First-principles data

ZrCoZnAl [#216] by DFT-r2SCAN → formation energy -0.4 eV per atom
Co2Pd [#139] by DFT-r2SCAN → magnetic moment 1.4 μB per atom